Simulation summary

formula & system & theory & smallest zinc–carbon internuclear separation (central atom to ligand) [Å] & longest Zn(center)–C(ligand) distance [Å] & allyl-Zn-allyl angle [degrees] \\
\hline
gaseous Zn(allyl)2⁻ & doublet, anion of: bis(allyl)zinc & ωB97X-D3(BJ) & 2.078 & 3.727 & 101 \\